{"formula": "Na2In4ICl5", "sg": "C2/m, No. 12", "xc": "r²SCAN", "remark": "doubtful: the cell and its end members may not have kept one structure", "NaIn2I3–NaIn2Cl3 mixing energy (Immm endmembers as reference) [meV/atom]": 4.898}